GaRu₂Sc₃ in P4/mmm, tetragonal | DFT-PBEsol | mean density of states in a window of roughly ±0.2 eV centred on EF: 0.498 states/eV per atom | G_VRH: 61.17 GPa | aggregate Young's modulus Y (VRH): 157.8 GPa | stiffness matrix element C11: 227.7 GPa | stiffness matrix element C12: 79.87 GPa | stiffness matrix element C13: 88.06 GPa